Computed values

crystal	space group	system	functional	calculated electronic band gap [eV]
C4H9NO2Se	P-1	-0.5% uniaxial strain along [010]	DD-r2SCANH	6.83